Simulation summary

Hf3MnPd12 (P4/mmm, #123), +1.5% [001]/[110] shear strain by r2SCAN => electronic DOS in a window of about ±0.4 eV centered on the Fermi energy 0.320 states/eV per atom, spin polarization near the Fermi level 4.69 %, strain-induced change in total energy 1.149 meV/atom, shear stress σs 1.577 GPa
HfGeSe4 (I41/a, #88) by r2SCAN => electronic DOS in a window of about ±0.4 eV centered on the Fermi energy 0.230 states/eV per atom
cubic V4GaS8 by LAK => electronic DOS in a window of about ±0.4 eV centered on the Fermi energy 0.654 states/eV per atom
Pd9AgBi2 (P4/mmm, #123), pressure: 4 GPa by HSE06 => electronic DOS in a window of about ±0.4 eV centered on the Fermi energy 0.372 states/eV per atom
V4SSe6Te (Cm), on the lattice of Mo4SSe6Te by rev-vdW-DF2 => electronic DOS in a window of about ±0.4 eV centered on the Fermi energy 0.534 states/eV per atom, spin polarization near the Fermi level -15.50 %, highest spin magnetic moment among all atomic sites 0.869 μB
Nb2CoAl4 (Cm, #8), spin polarisation off by HSE06 => electronic DOS in a window of about ±0.4 eV centered on the Fermi energy 0.387 states/eV per atom
FeGaIn (Pmmm, #47), AFM, alternating (100) planes by PBEsol => electronic DOS in a window of about ±0.4 eV centered on the Fermi energy 0.794 states/eV per atom, highest spin magnetic moment among all atomic sites 0.000 μB, ΔE relative to the FM-initialized calculation -0.03 meV per Fe atom
Co2Ni3Pt5Cu6 (P1, #1), ordered, space group P1, 59% unlike pairs by HSE06 => electronic DOS in a window of about ±0.4 eV centered on the Fermi energy 0.304 states/eV per atom, spin polarization near the Fermi level -16.16 %, highest spin magnetic moment among all atomic sites 2.357 μB